Relaxed structures from a DFT study of an N vacancy near the interface of Si2N2O on Si(001)

They can include metastable forms and reference structures, such as a clean host or a free molecule. Learned potentials proposed many of the starting structures, and made any amorphous part.

A periodic cell (H8N49O25Si161, net moment 1 μB), relaxed in r2SCAN:
243
Lattice="11.5491 0 0 0 11.5491 0 -0.0578 0.2343 28.0609" pbc="T T T"
O 7.311 7.432 0.053
N 11.31 0.191 0.165
N 3.478 3.286 0.349
Si 9.447 3.872 0.714
Si 6.545 11.446 0.688
Si 1.351 0.296 0.913
Si 5.08 3.661 0.907
Si 5.88 7.604 0.866
Si 1.336 7.767 0.921
Si 9.688 0.072 0.98
Si 10.447 7.782 0.986
Si 2.058 3.984 1.139
Si 5.805 1.784 2.104
Si 9.6 5.842 2.071
Si 5.966 9.613 2.112
Si 1.879 9.789 2.064
Si 5.571 5.68 2.176
Si 9.502 2.035 2.252
Si 9.741 9.653 2.252
Si 1.653 2.06 2.421
Si 1.906 5.958 2.35
Si 7.629 5.799 3.443
Si 3.893 9.743 3.382
Si 3.796 1.902 3.485
Si 7.608 1.974 3.597
Si 11.457 5.76 3.588
Si 7.782 9.604 3.584
Si 0.071 9.735 3.626
Si 11.338 2.035 3.745
Si 3.811 5.914 3.678
Si 3.823 3.873 4.864
Si 7.661 3.929 4.896
Si 7.675 7.688 4.917
Si 11.521 7.751 4.916
Si 3.858 7.881 4.91
Si 3.823 11.584 4.887
Si 7.688 11.572 4.919
Si 11.496 0.07 5.015
Si 11.464 3.942 5.048
Si 5.733 3.939 6.247
Si 1.916 0.071 6.292
Si 5.748 0.06 6.261
Si 1.919 3.896 6.267
Si 9.532 3.939 6.339
Si 9.596 7.744 6.301
Si 1.916 7.783 6.268
Si 5.76 7.8 6.298
Si 9.568 11.598 6.342
Si 1.918 2.001 7.648
Si 5.756 2.014 7.608
Si 1.935 5.83 7.611
Si 5.73 5.845 7.637
Si 9.575 2.002 7.669
Si 9.582 5.843 7.695
Si 1.894 9.7 7.652
Si 5.756 9.723 7.664
Si 9.571 9.676 7.686
Si 3.843 2.036 8.99
Si 7.651 2.022 9.014
Si 11.528 2.014 8.995
Si 0.01 5.814 8.984
Si 3.819 5.831 9.014
Si 7.645 5.849 9.03
Si 3.824 9.725 9.018
Si 11.527 9.701 9.019
Si 7.654 9.73 9.055
Si 0.007 7.737 10.325
Si 3.826 7.77 10.334
Si -0.015 0.109 10.36
Si 3.838 0.142 10.36
Si 7.659 0.134 10.404
Si -0.003 3.915 10.398
Si 3.818 3.92 10.415
Si 7.659 3.921 10.412
Si 7.645 7.78 10.365
Si 9.618 7.753 11.642
Si 9.616 0.13 11.72
Si 1.917 0.189 11.718
Si 1.92 7.783 11.699
Si 5.721 7.752 11.714
Si 5.728 0.152 11.768
Si 1.898 3.924 11.814
Si 5.734 3.909 11.792
Si 9.612 3.92 11.757
Si 9.635 9.687 12.949
Si 5.7 9.708 12.99
Si 1.915 9.773 12.954
Si 5.748 5.844 13.121
Si 1.929 5.897 13.118
Si 9.58 5.883 13.06
Si 5.728 2.039 13.249
Si 9.659 2.01 13.166
Si 1.898 2.025 13.257
Si 7.677 9.58 14.205
Si 3.779 9.746 14.345
Si 0.013 9.873 14.281
Si 11.501 6.019 14.39
Si 7.742 1.968 14.521
Si 3.855 5.843 14.522
Si 7.682 5.806 14.47
Si 3.802 2.031 14.702
Si -0.031 2.08 14.673
Si -0.01 8.035 15.65
Si 7.676 11.404 15.599
Si 7.61 7.786 15.726
Si 3.786 7.856 15.728
Si 0.017 4.214 15.848
Si 7.831 3.915 15.898
Si 3.817 11.502 15.91
Si 11.45 11.559 15.935
Si 3.825 4.04 16.094
Si 9.575 8.256 16.889
Si 5.861 10.741 16.903
Si 1.853 7.938 17.073
Si 5.668 8.222 17.059
Si 5.919 3.703 17.236
Si 9.388 11.161 17.172
Si 9.748 4.442 17.31
Si 1.816 4.691 17.322
Si 1.842 11.221 17.252
N 1.865 9.553 17.939
O 9.317 1.042 18.022
N 1.693 6.346 18.003
N 9.13 9.62 18.041
N 6.103 2.241 18.285
H 10.08 3.382 18.286
Si 9.781 6.605 18.434
O 5.346 7.307 18.426
O 1.518 3.617 18.547
N 1.969 0.774 18.618
N 6.346 4.732 18.62
Si 6.182 0.548 18.734
N 8.268 7.177 19.055
Si 5.53 6.011 19.409
Si 8.891 1.508 19.507
Si 1.753 2.311 19.47
Si 6.665 3.313 19.527
Si 8.317 8.869 19.453
N 11.026 7.055 19.622
Si 1.604 9.559 19.637
N 4.869 11.289 19.614
Si 3.327 0.427 19.75
Si 1.135 6.608 19.659
N 7.532 0.52 19.882
H 7.938 6.7 19.889
O 6.841 9.441 19.877
N 8.263 3.057 19.998
N 4.128 5.193 19.986
O 0.032 9.701 20.037
N 3.377 2.138 20.065
N 2.075 8.008 20.197
O 10.19 1.264 20.449
N 2.51 10.681 20.586
Si 4.142 3.532 20.704
Si 10.839 8.404 20.709
Si 5.542 10.052 20.703
O 6.309 6.487 20.825
O 5.733 3.195 20.87
N 1.42 5.511 20.917
N 9.213 8.765 20.937
N 0.848 2.643 20.988
Si 3.126 5.716 21.312
N 4.773 8.615 21.335
Si 7.52 0.341 21.592
Si 10.893 2.152 21.626
Si 3.153 8.026 21.564
Si 8.436 3.275 21.722
Si 1.419 4.054 21.841
O 10.039 3.538 21.866
N 3.144 4.072 21.96
N 6.059 11.122 21.978
Si 5.891 7.463 22.08
H 7.667 4.421 22.172
O -0.039 8.156 22.169
Si 2.426 10.633 22.268
N 8.739 10.962 22.321
N 8.063 1.76 22.503
Si 8.678 9.275 22.478
N 7.145 8.467 22.76
O 1.075 11.291 22.832
O 3.626 11.508 22.838
N 2.593 9.034 22.858
Si 5.154 0.218 23.249
N 10.791 1.398 23.203
Si 9.167 0.693 23.4
N 5.136 1.93 23.381
H 5.998 2.458 23.367
N 5.23 6.36 23.412
N 0.839 4.28 23.506
H 6.756 8.835 23.63
Si 11.085 8.014 23.729
O 7.862 6.016 23.819
Si 0.816 0.966 23.87
N 2.186 2.028 23.935
N 10.487 6.448 23.927
N 9.732 9.089 23.907
Si 3.669 5.804 24.105
Si 3.86 2.469 24.335
Si 11.297 5.084 24.483
Si 2.252 9.187 24.53
N 3.511 4.151 24.569
Si 6.428 5.937 24.556
Si 1.879 3.553 24.683
Si 9.138 5.883 24.772
N 0.9 8.11 24.801
H 1.885 10.546 24.815
N 5.468 11.261 24.843
N 8.533 11.533 24.886
N 9.835 4.308 25.01
H 5.22 10.327 25.149
O 6.491 4.443 25.201
Si 9.188 9.991 25.272
O 0.564 0.569 25.43
N 3.175 6.619 25.552
O 3.526 9.134 25.609
O 6.352 7.096 25.712
Si 1.47 6.935 25.936
N 4.087 1.931 25.992
N 0.566 5.53 25.972
Si 5.417 0.883 26.092
N 6.838 1.906 26.132
O 8.03 9.151 26.066
O 8.831 6.63 26.187
N 9.793 1.693 26.305
N 1.575 3.167 26.345
O 10.371 10.43 26.309
Si 8.249 0.943 26.353
Si 9.732 3.387 26.443
Si 10.968 0.414 26.536
Si 7.631 7.665 26.549
Si 6.837 3.584 26.57
Si 3.536 7.887 26.669
Si 2.911 2.369 27.156
N 8.33 3.836 27.348
Si 0.751 4.36 27.279
N 1.952 7.728 27.398
O 5.447 11.581 27.484
O 5.743 4.19 27.554
H 9.984 8.135 27.631
N 10.745 3.913 27.713
O 2.38 0.958 27.812
O 4.678 8.03 27.765
N 8.134 0.258 27.997

A periodic cell (H8N49O25Si161, charge +1), relaxed in r2SCAN:
243
Lattice="11.5491 0 0 0 11.5491 0 -0.0578 0.2343 28.0609" pbc="T T T"
O 7.315 7.421 0.053
N 11.31 0.196 0.165
N 3.484 3.282 0.341
Si 9.454 3.871 0.73
Si 6.544 11.448 0.693
Si 1.352 0.291 0.917
Si 5.087 3.658 0.906
Si 5.882 7.595 0.867
Si 1.336 7.761 0.935
Si 9.688 0.072 0.984
Si 10.449 7.779 0.984
Si 2.066 3.973 1.151
Si 5.81 1.784 2.104
Si 9.603 5.842 2.076
Si 5.961 9.61 2.107
Si 1.882 9.786 2.066
Si 5.572 5.674 2.178
Si 9.741 9.65 2.249
Si 9.504 2.032 2.258
Si 1.658 2.05 2.428
Si 1.91 5.95 2.355
Si 7.63 5.798 3.445
Si 3.894 9.74 3.383
Si 3.801 1.901 3.487
Si 7.609 1.973 3.601
Si 11.459 5.759 3.592
Si 7.78 9.598 3.58
Si 0.07 9.732 3.626
Si 11.341 2.033 3.749
Si 3.815 5.913 3.682
Si 3.824 3.871 4.867
Si 7.661 3.928 4.899
Si 7.674 7.686 4.918
Si 11.522 7.75 4.918
Si 3.859 7.88 4.912
Si 3.825 11.581 4.887
Si 7.686 11.567 4.917
Si 11.496 0.066 5.016
Si 11.465 3.941 5.051
Si 5.733 3.938 6.249
Si 1.917 0.07 6.292
Si 5.749 0.057 6.262
Si 1.92 3.894 6.269
Si 9.532 3.938 6.339
Si 9.596 7.742 6.3
Si 1.916 7.781 6.268
Si 5.76 7.798 6.3
Si 9.567 11.594 6.34
Si 1.917 1.998 7.647
Si 5.755 2.012 7.607
Si 1.935 5.829 7.611
Si 5.729 5.844 7.639
Si 9.574 1.999 7.667
Si 9.581 5.841 7.695
Si 1.893 9.698 7.651
Si 5.755 9.721 7.665
Si 9.57 9.674 7.685
Si 3.842 2.035 8.989
Si 7.65 2.02 9.012
Si 11.526 2.013 8.992
Si 0.008 5.812 8.983
Si 3.817 5.83 9.015
Si 7.644 5.848 9.03
Si 3.823 9.723 9.018
Si 11.526 9.699 9.018
Si 7.653 9.729 9.054
Si 0.005 7.736 10.323
Si 3.823 7.768 10.334
Si -0.017 0.107 10.357
Si 3.835 0.14 10.359
Si 7.657 0.133 10.401
Si -0.005 3.913 10.395
Si 3.816 3.918 10.413
Si 7.658 3.919 10.41
Si 7.643 7.779 10.365
Si 9.616 7.752 11.64
Si 9.614 0.129 11.716
Si 1.914 0.188 11.716
Si 1.917 7.782 11.698
Si 5.718 7.751 11.712
Si 5.725 0.152 11.764
Si 1.895 3.922 11.812
Si 5.732 3.908 11.788
Si 9.61 3.918 11.755
Si 9.632 9.688 12.945
Si 5.695 9.709 12.985
Si 1.909 9.773 12.952
Si 5.745 5.842 13.116
Si 1.925 5.896 13.116
Si 9.578 5.881 13.058
Si 5.725 2.038 13.245
Si 9.658 2.008 13.162
Si 1.894 2.024 13.255
Si 7.672 9.58 14.197
Si 3.775 9.748 14.341
Si 0.008 9.875 14.28
Si 11.497 6.017 14.389
Si 7.739 1.965 14.515
Si 3.853 5.843 14.516
Si 7.678 5.803 14.466
Si 3.799 2.032 14.697
Si 11.515 2.077 14.672
Si -0.019 8.035 15.647
Si 7.675 11.402 15.593
Si 7.602 7.785 15.716
Si 3.782 7.856 15.72
Si 0.011 4.21 15.847
Si 7.828 3.909 15.892
Si 3.813 11.505 15.906
Si 11.447 11.557 15.939
Si 3.821 4.041 16.088
Si 9.562 8.257 16.884
Si 5.858 10.742 16.893
Si 5.664 8.229 17.048
Si 1.849 7.942 17.06
Si 5.915 3.701 17.227
Si 9.382 11.159 17.169
Si 9.742 4.437 17.308
Si 1.812 4.687 17.313
Si 1.843 11.223 17.251
N 1.869 9.553 17.944
O 9.308 1.04 18.022
N 1.683 6.348 17.994
N 9.118 9.618 18.046
N 6.09 2.242 18.292
H 10.072 3.386 18.295
Si 9.76 6.603 18.422
O 5.348 7.321 18.429
N 1.975 0.778 18.627
O 1.525 3.619 18.554
N 6.353 4.733 18.614
Si 6.178 0.546 18.725
N 8.253 7.171 19.068
Si 5.539 6.015 19.385
Si 8.306 8.867 19.45
Si 8.883 1.505 19.504
Si 1.752 2.314 19.473
Si 6.661 3.316 19.524
Si 1.106 6.614 19.629
N 11.007 7.071 19.61
Si 1.61 9.555 19.636
N 4.864 11.288 19.612
Si 3.326 0.431 19.753
N 7.525 0.515 19.882
N 4.124 5.195 19.944
H 7.956 6.695 19.915
O 6.825 9.425 19.889
N 8.256 3.052 20.001
O 0.042 9.705 20.049
N 3.369 2.141 20.099
N 2.073 7.995 20.205
O 10.183 1.265 20.452
N 2.519 10.675 20.593
Si 4.141 3.539 20.712
Si 10.831 8.412 20.704
Si 5.527 10.05 20.695
O 6.285 6.472 20.84
O 5.731 3.219 20.875
N 1.394 5.503 20.878
N 9.204 8.77 20.939
N 0.844 2.647 21
Si 3.095 5.716 21.213
N 4.751 8.606 21.351
Si 7.509 0.338 21.588
Si 10.882 2.158 21.623
Si 3.124 8.033 21.585
Si 8.425 3.273 21.721
Si 1.411 4.066 21.832
O 10.029 3.541 21.872
N 3.142 4.13 21.962
N 6.048 11.107 21.977
Si 5.894 7.481 22.06
H 7.656 4.418 22.17
O -0.043 8.155 22.165
Si 2.417 10.641 22.269
N 8.724 10.964 22.327
N 8.046 1.76 22.505
Si 8.675 9.279 22.478
N 7.134 8.464 22.767
O 1.065 11.297 22.833
N 2.571 9.043 22.872
O 3.614 11.498 22.875
Si 5.155 0.204 23.247
N 10.776 1.405 23.203
Si 9.151 0.698 23.402
N 5.118 1.92 23.358
H 5.981 2.45 23.368
N 5.237 6.319 23.445
N 0.869 4.323 23.51
H 6.722 8.873 23.607
Si 11.079 8.024 23.723
O 7.907 6.021 23.787
Si 0.791 0.969 23.865
N 2.167 2.04 23.917
N 10.507 6.453 23.933
N 9.726 9.089 23.907
Si 3.836 2.41 24.321
Si 3.896 5.712 24.34
Si 11.306 5.09 24.493
Si 2.228 9.214 24.538
N 3.515 4.123 24.56
Si 6.505 5.954 24.555
Si 1.86 3.547 24.689
Si 9.164 5.887 24.774
N 0.89 8.121 24.808
H 1.857 10.566 24.838
N 5.484 11.267 24.844
N 8.53 11.538 24.891
N 9.848 4.311 25.014
O 6.509 4.467 25.206
H 5.267 10.329 25.156
Si 9.196 10.002 25.274
O 0.568 0.596 25.431
N 3.155 6.639 25.507
O 3.511 9.144 25.605
O 6.386 7.126 25.683
Si 1.436 6.95 25.945
N 4.077 1.923 25.979
N 0.572 5.53 25.984
Si 5.425 0.889 26.094
N 6.839 1.918 26.127
O 8.05 9.164 26.084
O 8.838 6.631 26.182
N 9.793 1.698 26.303
N 1.582 3.176 26.345
O 10.393 10.438 26.292
Si 8.25 0.949 26.359
Si 10.972 0.425 26.54
Si 9.736 3.39 26.451
Si 6.847 3.589 26.582
Si 7.654 7.68 26.559
Si 3.525 7.916 26.672
Si 2.911 2.362 27.163
Si 0.755 4.358 27.299
N 8.335 3.844 27.354
N 1.962 7.716 27.395
O 5.73 4.196 27.537
O 5.446 11.59 27.483
H 9.997 8.132 27.625
N 10.749 3.912 27.718
O 4.696 7.997 27.731
O 2.374 0.952 27.803
N 8.133 0.264 27.995

A periodic cell (H8N49O25Si161, charge -1), relaxed in r2SCAN:
243
Lattice="11.5491 0 0 0 11.5491 0 -0.0578 0.2343 28.0609" pbc="T T T"
O 7.277 7.445 0.03
N 11.345 0.134 0.179
N 3.512 3.257 0.328
Si 6.572 11.436 0.685
Si 5.117 3.652 0.847
Si 9.561 3.794 0.843
Si 5.855 7.615 0.828
Si 1.378 0.271 0.924
Si 1.312 7.759 0.919
Si 9.718 0.039 0.983
Si 10.438 7.751 1.005
Si 2.104 3.967 1.128
Si 5.846 1.79 2.082
Si 5.586 5.676 2.134
Si 9.636 5.813 2.109
Si 5.967 9.606 2.104
Si 1.892 9.767 2.075
Si 9.574 1.967 2.329
Si 1.929 5.947 2.338
Si 9.748 9.628 2.263
Si 1.692 2.049 2.42
Si 7.636 5.787 3.43
Si 3.907 9.732 3.385
Si 3.837 1.897 3.473
Si 7.633 1.961 3.602
Si 11.494 5.753 3.606
Si 7.782 9.594 3.581
Si 0.083 9.722 3.633
Si 3.838 5.902 3.658
Si 11.406 2.004 3.788
Si 3.844 3.868 4.855
Si 7.674 3.923 4.891
Si -0.003 7.742 4.926
Si 7.685 7.676 4.91
Si 3.88 7.867 4.903
Si 3.844 11.58 4.881
Si 7.694 11.559 4.922
Si 11.528 0.042 5.042
Si 11.491 3.934 5.061
Si 5.748 3.936 6.244
Si 1.948 0.061 6.304
Si 5.76 0.054 6.265
Si 1.946 3.895 6.27
Si 9.546 3.938 6.334
Si 9.608 7.74 6.295
Si 1.941 7.779 6.27
Si 5.774 7.794 6.297
Si 9.58 11.594 6.341
Si 1.932 2 7.647
Si 5.765 2.014 7.606
Si 1.952 5.829 7.612
Si 5.741 5.842 7.636
Si 9.582 2.003 7.664
Si 9.592 5.842 7.692
Si 1.918 9.693 7.658
Si 5.766 9.718 7.665
Si 9.581 9.673 7.682
Si -0.013 2.02 8.986
Si 3.854 2.041 8.991
Si 7.658 2.027 9.011
Si 0.02 5.818 8.978
Si 3.831 5.835 9.016
Si 7.654 5.853 9.028
Si -0.01 9.704 9.012
Si 3.84 9.725 9.027
Si 7.663 9.733 9.053
Si -0.011 0.116 10.35
Si 0.013 7.742 10.32
Si 3.833 7.772 10.339
Si 3.843 0.148 10.359
Si 7.663 0.14 10.399
Si 0.002 3.921 10.391
Si 3.823 3.926 10.414
Si 7.662 3.928 10.41
Si 7.649 7.785 10.364
Si 9.623 7.764 11.637
Si 9.62 0.141 11.711
Si 1.918 0.203 11.71
Si 1.922 7.794 11.697
Si 5.726 7.763 11.716
Si 5.731 0.166 11.764
Si 1.9 3.935 11.809
Si 5.736 3.922 11.791
Si 9.615 3.932 11.751
Si 9.636 9.702 12.94
Si 1.909 9.79 12.944
Si 5.696 9.725 12.985
Si 1.926 5.909 13.115
Si 5.744 5.858 13.121
Si 9.58 5.895 13.055
Si 9.657 2.023 13.157
Si 5.723 2.053 13.245
Si 1.896 2.039 13.251
Si 7.675 9.602 14.192
Si 3.77 9.771 14.336
Si 0.01 9.896 14.275
Si 11.497 6.036 14.387
Si 7.738 1.987 14.51
Si 7.68 5.824 14.464
Si 3.848 5.864 14.521
Si 3.796 2.049 14.699
Si 11.514 2.1 14.664
Si -0.018 8.057 15.641
Si 7.67 11.427 15.585
Si 7.6 7.81 15.708
Si 3.766 7.885 15.716
Si 0.005 4.23 15.845
Si 7.82 3.931 15.889
Si 3.804 11.521 15.91
Si 11.441 11.585 15.928
Si 3.814 4.061 16.09
Si 9.562 8.289 16.869
Si 5.855 10.765 16.889
Si 5.655 8.243 17.034
Si 1.836 7.966 17.075
Si 5.908 3.724 17.231
Si 9.377 11.196 17.163
Si 9.729 4.466 17.299
Si 1.803 4.71 17.319
Si 1.823 11.25 17.261
N 1.828 9.584 17.942
O 9.302 1.072 18.016
N 1.67 6.367 17.982
N 9.124 9.652 18.016
N 6.086 2.266 18.275
H 10.057 3.414 18.284
Si 9.754 6.635 18.407
O 5.315 7.307 18.369
O 1.505 3.634 18.538
N 1.945 0.807 18.619
N 6.337 4.753 18.603
Si 6.167 0.575 18.721
N 8.242 7.217 19.012
Si 5.51 6.034 19.386
Si 8.297 8.904 19.432
Si 8.87 1.533 19.507
Si 1.727 2.341 19.487
Si 6.643 3.34 19.526
Si 1.103 6.631 19.639
N 10.997 7.081 19.582
N 4.843 11.322 19.569
Si 3.305 0.455 19.747
Si 1.587 9.575 19.651
H 7.879 6.742 19.836
O 6.816 9.476 19.829
N 7.514 0.542 19.869
N 4.105 5.201 19.944
N 8.239 3.079 20.001
N 3.348 2.161 20.087
O 0.026 9.705 20.095
N 2.055 8.017 20.167
O 10.172 1.288 20.443
N 2.502 10.709 20.588
Si 4.112 3.559 20.719
Si 10.803 8.395 20.714
Si 5.502 10.071 20.657
O 6.29 6.544 20.759
O 5.706 3.222 20.864
N 1.387 5.524 20.877
N 9.186 8.805 20.906
N 0.817 2.678 20.991
N 4.724 8.653 21.245
Si 3.107 5.739 21.254
Si 3.137 8.02 21.543
Si 7.491 0.351 21.582
Si 10.868 2.172 21.631
Si 8.402 3.29 21.733
O 10.006 3.547 21.878
Si 1.381 4.1 21.851
N 6.014 11.146 21.931
N 3.11 4.137 21.959
Si 5.84 7.502 22.049
H 7.635 4.436 22.187
O 11.417 8.018 22.165
Si 2.407 10.62 22.273
N 8.708 10.975 22.312
N 8.032 1.767 22.501
Si 8.638 9.283 22.462
N 7.112 8.507 22.707
N 2.516 9.006 22.817
O 1.054 11.296 22.808
O 3.605 11.432 22.936
Si 5.149 0.193 23.247
N 10.766 1.398 23.198
H 5.93 2.453 23.313
N 5.123 6.529 23.296
Si 9.144 0.695 23.392
N 5.08 1.907 23.353
N 0.78 4.317 23.515
Si 10.963 7.87 23.727
H 6.874 8.573 23.697
O 7.728 6.075 23.759
Si 0.787 0.957 23.854
N 2.135 2.029 23.895
N 9.704 9.066 23.878
N 10.298 6.346 23.984
Si 3.802 2.416 24.322
N 3.442 4.085 24.537
Si 11.188 5.053 24.532
Si 2.143 9.096 24.482
Si 6.288 5.971 24.606
Si 1.827 3.553 24.653
Si 4.186 5.6 24.671
N 0.846 7.955 24.736
Si 8.888 5.682 24.826
H 1.667 10.411 24.8
N 5.555 11.275 24.831
N 8.571 11.524 24.893
N 9.805 4.198 25.102
H 5.476 10.311 25.126
Si 9.238 9.977 25.26
O 0.596 0.579 25.427
O 7.186 4.62 25.423
O 6.387 7.331 25.608
O 3.428 9.079 25.551
N 3.133 6.536 25.663
Si 1.427 6.87 25.941
N 4.084 1.874 25.967
N 0.508 5.483 26.009
Si 5.465 0.895 26.08
N 6.889 1.92 26.148
O 8.794 6.592 26.213
O 8.144 9.19 26.163
N 1.586 3.139 26.335
O 10.457 10.394 26.267
Si 8.283 0.918 26.362
N 9.835 1.635 26.362
Si 11.014 0.373 26.54
Si 7.656 7.694 26.526
Si 9.775 3.317 26.558
Si 7.003 3.586 26.663
Si 3.466 7.893 26.673
Si 2.923 2.338 27.133
Si 0.782 4.325 27.285
N 1.866 7.761 27.381
O 5.75 4.159 27.469
O 5.487 11.584 27.473
N 8.411 3.683 27.581
H 9.979 8.092 27.651
O 2.398 0.938 27.82
N 10.822 3.832 27.806
O 4.603 8.062 27.781
N 8.161 0.235 28.016

A periodic cell (H8N49O25Si161, charge +1), relaxed in HSE06:
243
Lattice="11.5491 0 0 0 11.5491 0 -0.0578 0.2343 28.0609" pbc="T T T"
O 7.302 7.431 0.041
N 11.312 0.191 0.161
N 3.489 3.274 0.352
Si 9.468 3.869 0.738
Si 6.554 11.459 0.697
Si 1.351 0.286 0.915
Si 5.087 3.649 0.928
Si 5.875 7.597 0.862
Si 1.333 7.752 0.937
Si 9.693 0.073 0.979
Si 10.447 7.775 1.005
Si 2.073 3.965 1.155
Si 5.816 1.78 2.125
Si 9.605 5.836 2.091
Si 5.962 9.614 2.104
Si 1.877 9.781 2.068
Si 5.572 5.677 2.184
Si 9.511 2.028 2.262
Si 9.742 9.655 2.256
Si 1.661 2.043 2.43
Si 1.911 5.945 2.359
Si 3.893 9.74 3.382
Si 3.803 1.895 3.494
Si 7.629 5.796 3.452
Si 7.618 1.973 3.611
Si 11.462 5.755 3.599
Si 7.779 9.599 3.582
Si 0.071 9.731 3.631
Si 3.815 5.913 3.687
Si 11.345 2.03 3.754
Si 3.825 3.868 4.868
Si 7.664 3.928 4.906
Si 7.675 7.686 4.92
Si 11.522 7.747 4.92
Si 3.858 7.882 4.914
Si 3.825 11.577 4.892
Si 7.689 11.565 4.921
Si 11.5 0.065 5.021
Si 11.469 3.938 5.057
Si 1.919 0.067 6.296
Si 5.75 0.055 6.264
Si 1.924 3.892 6.272
Si 5.734 3.935 6.252
Si 9.535 3.937 6.344
Si 9.597 7.741 6.302
Si 1.916 7.781 6.27
Si 5.76 7.797 6.301
Si 9.569 11.592 6.343
Si 5.755 2.01 7.609
Si 1.936 5.828 7.612
Si 5.729 5.842 7.64
Si 1.918 1.997 7.65
Si 9.575 1.997 7.669
Si 9.582 5.841 7.698
Si 1.893 9.696 7.654
Si 5.756 9.72 7.667
Si 9.572 9.672 7.687
Si 3.843 2.033 8.991
Si 7.651 2.018 9.014
Si 11.527 2.011 8.994
Si 0.01 5.811 8.983
Si 3.818 5.828 9.015
Si 7.644 5.846 9.031
Si 3.823 9.723 9.019
Si 11.527 9.698 9.02
Si 7.654 9.727 9.055
Si 0.006 7.734 10.324
Si 3.822 7.768 10.333
Si -0.017 0.106 10.357
Si 3.835 0.139 10.359
Si 7.657 0.131 10.402
Si -0.005 3.912 10.396
Si 3.815 3.917 10.414
Si 7.658 3.918 10.411
Si 7.643 7.778 10.364
Si 9.617 7.75 11.639
Si 9.614 0.127 11.716
Si 1.914 0.187 11.715
Si 1.917 7.781 11.697
Si 5.717 7.752 11.71
Si 5.725 0.152 11.764
Si 1.895 3.92 11.812
Si 5.731 3.907 11.788
Si 9.611 3.917 11.755
Si 9.634 9.685 12.944
Si 5.694 9.709 12.985
Si 1.91 9.771 12.95
Si 5.743 5.844 13.111
Si 1.924 5.894 13.115
Si 9.578 5.88 13.057
Si 5.723 2.036 13.243
Si 9.658 2.006 13.162
Si 1.893 2.021 13.254
Si 7.672 9.581 14.193
Si 3.774 9.744 14.34
Si 0.009 9.874 14.279
Si 11.497 6.018 14.388
Si 7.738 1.966 14.511
Si 3.852 5.842 14.512
Si 7.675 5.807 14.459
Si 3.797 2.027 14.695
Si 11.514 2.074 14.672
Si -0.02 8.036 15.647
Si 7.672 11.401 15.59
Si 7.602 7.788 15.71
Si 3.779 7.853 15.72
Si 0.007 4.21 15.844
Si 7.821 3.914 15.883
Si 3.811 11.498 15.905
Si 11.447 11.553 15.939
Si 3.82 4.038 16.08
Si 9.558 8.263 16.882
Si 5.857 10.735 16.891
Si 5.666 8.223 17.041
Si 1.846 7.937 17.063
Si 5.914 3.692 17.225
Si 9.379 11.158 17.166
Si 9.731 4.447 17.293
Si 1.81 4.683 17.31
Si 1.844 11.214 17.257
N 1.87 9.546 17.947
O 9.306 1.03 18.027
N 1.682 6.344 17.992
N 9.118 9.62 18.04
N 6.09 2.235 18.288
H 10.04 3.394 18.282
Si 9.761 6.611 18.416
O 5.358 7.305 18.415
O 1.531 3.603 18.54
N 1.981 0.767 18.634
N 6.349 4.72 18.611
Si 6.178 0.54 18.725
N 8.258 7.178 19.064
Si 5.539 6.005 19.379
Si 8.311 8.872 19.444
Si 8.879 1.498 19.505
Si 1.757 2.309 19.472
Si 6.658 3.304 19.521
Si 1.108 6.611 19.626
N 11.011 7.068 19.605
Si 1.618 9.548 19.64
N 4.867 11.285 19.612
Si 3.329 0.425 19.755
N 7.519 0.513 19.884
N 4.125 5.187 19.939
H 7.947 6.702 19.904
O 6.831 9.429 19.889
N 8.254 3.045 19.995
N 3.369 2.136 20.1
O 0.054 9.697 20.056
N 2.078 7.987 20.204
O 10.18 1.264 20.45
N 2.535 10.664 20.599
Si 4.141 3.537 20.706
Si 10.836 8.406 20.7
Si 5.533 10.052 20.697
O 6.279 6.466 20.832
O 5.728 3.214 20.87
N 1.401 5.498 20.872
N 9.212 8.777 20.93
N 0.844 2.647 20.993
Si 3.098 5.714 21.204
N 4.756 8.605 21.35
Si 7.508 0.336 21.589
Si 10.882 2.155 21.617
Si 3.13 8.032 21.581
Si 8.427 3.262 21.712
Si 1.416 4.061 21.83
O 10.028 3.534 21.865
N 3.146 4.133 21.959
N 6.046 11.109 21.982
Si 5.894 7.475 22.052
H 7.658 4.407 22.164
O 11.495 8.137 22.164
Si 2.426 10.634 22.277
N 8.718 10.96 22.33
N 8.051 1.753 22.499
Si 8.677 9.275 22.47
N 7.14 8.453 22.755
O 1.08 11.306 22.828
N 2.57 9.032 22.87
O 3.619 11.482 22.9
N 10.78 1.398 23.193
Si 5.157 0.202 23.259
Si 9.156 0.696 23.395
N 5.117 1.916 23.368
H 5.975 2.449 23.362
N 5.239 6.317 23.446
N 0.867 4.319 23.505
H 6.731 8.857 23.597
Si 11.074 8.017 23.721
O 7.91 6.001 23.792
Si 0.795 0.973 23.86
N 2.166 2.048 23.922
N 10.504 6.449 23.947
N 9.726 9.089 23.9
Si 3.833 2.41 24.327
Si 3.905 5.711 24.344
Si 11.308 5.085 24.493
Si 2.219 9.202 24.535
N 3.513 4.127 24.558
Si 6.51 5.963 24.56
Si 1.861 3.556 24.694
Si 9.163 5.88 24.785
N 0.887 8.107 24.803
H 1.829 10.551 24.822
N 5.495 11.273 24.855
N 8.542 11.547 24.89
N 9.855 4.312 25.025
O 6.502 4.493 25.242
H 5.25 10.344 25.173
Si 9.202 10.008 25.267
O 0.567 0.594 25.423
N 3.158 6.649 25.496
O 3.491 9.15 25.614
O 6.392 7.153 25.666
Si 1.441 6.94 25.937
N 4.082 1.929 25.982
N 0.596 5.51 25.974
Si 5.436 0.904 26.095
N 6.851 1.929 26.127
O 8.066 9.168 26.082
O 8.828 6.63 26.184
N 9.801 1.701 26.306
N 1.592 3.17 26.348
O 10.398 10.44 26.284
Si 8.259 0.954 26.361
Si 10.974 0.424 26.535
Si 9.745 3.391 26.46
Si 6.859 3.594 26.597
Si 7.654 7.69 26.554
Si 3.515 7.917 26.672
Si 2.916 2.36 27.169
Si 0.766 4.35 27.299
N 8.349 3.843 27.365
N 1.954 7.701 27.394
O 5.456 11.617 27.489
O 5.749 4.176 27.57
H 9.987 8.121 27.649
N 10.759 3.915 27.723
O 4.683 7.99 27.733
O 2.375 0.953 27.809
N 8.139 0.272 27.997
